Task: estimate the r2SCAN result for monoclinic Ag2AuCu3Zn8 [Pm, monoclinic] (pressurized to 10 GPa) (remark: doubtful: the cell's symmetry or starting geometry may have kept it from a lower structure).
Answer: longest Zn bond length in the first coordination shell 2.967 Å and volumetric strain -10.92 %

Task: estimate the r2SCAN result for monoclinic ordered Mg0.5Zn0.5O [C2/m, monoclinic] (pressurized to 4 GPa).
Answer: longest Zn bond length in the first coordination shell 2.132 Å and volumetric strain -2.078 %

Q: What does r2SCAN give for Hg3ZnS2Se2 [Cmm2] (-3% uniaxial strain along [100])?
A: The longest Zn bond length in the first coordination shell is 2.476 Å and the average lateral strain is 1.019 %.

Q: What does r2SCAN give for MgCd4Zn2Te7 [Imm2] (-2% uniaxial strain along [100])?
A: The longest Zn bond length in the first coordination shell is 2.688 Å and the average lateral strain is 0.622 %.

Q: What does HSE06 give for monoclinic Mg2O4SnZn [P2/m, monoclinic] (pressurized to 4 GPa)?
A: The longest Zn bond length in the first coordination shell is 2.133 Å and the volumetric strain is -3.003 %.

Task: estimate the PBEsol result for orthorhombic Mn3Zn11 [Immm, orthorhombic] (biaxially strained by -1% in the (001) plane).
Answer: longest Zn bond length in the first coordination shell 2.813 Å and strain perpendicular to the (001) plane 0.586 %

Q: What does r2SCAN+rVV10 give for C4H10Cl2N10Zn [C2/c] (at 12 GPa)?
A: The longest Zn bond length in the first coordination shell is 1.942 Å and the volumetric strain is -24.22 %.

Q: What does r2SCAN give for MgZn4Se4Te [Imm2] (-1.2% biaxial strain in the (001) plane)?
A: The longest Zn bond length in the first coordination shell is 2.599 Å and the strain perpendicular to the (001) plane is 1.405 %.

Q: What does HSE06 give for orthorhombic MgSTe3Zn3 [Amm2, orthorhombic]?
A: The longest Zn bond length in the first coordination shell is 2.700 Å.

Task: estimate the r2SCAN result for orthorhombic Al3Zn3Zr2 [Pmmm, orthorhombic] (biaxially strained by -0.75% in the (100) plane).
Answer: longest Zn bond length in the first coordination shell 2.869 Å and strain perpendicular to the (100) plane 0.438 %

Q: What does r2SCAN give for AuCuZn2 [Pmmn] (-2.4% biaxial strain in the (001) plane) (remark: doubtful: two programs disagree under PBEsol)?
A: The longest Zn bond length in the first coordination shell is 2.831 Å.